With DFT-r2SCAN, we obtain for Cs2AsOF5 [I4mm, #107] a formation enthalpy of -2.56 eV per atom.